r²SCAN ΔSCF predicts that a Ga atom (neighbours O at 1.79, 1.84, 1.86 and 1.87 Å; nearest metal Ga at 2.90 Å) in amorphous In-Ga-Zn oxide (In:Ga:Zn = 1:3:2) (defect-free, quenched sample 2) (remark: not checked against measurements; a learned potential made the glass) has a Ga 2p binding energy relative to the average for gallium in the defect-free film of 0.33 eV.